Within PBEsol, Cu2 Lu2 S1 Te3 in C2 (keeping the Cu<sub>2</sub>In<sub>2</sub>STe<sub>3</sub> lattice) is found to have a lowest q = 0 optical phonon frequency ν<sub>opt</sub> (minus sign if imaginary) of 15.86 1/cm.
Nb2Pd in I4/mcm (-2.4% biaxial strain in the (001) plane) was studied in optPBE-vdW, where its lowest q = 0 optical phonon frequency ν<sub>opt</sub> (minus sign if imaginary) equals 82.82 1/cm.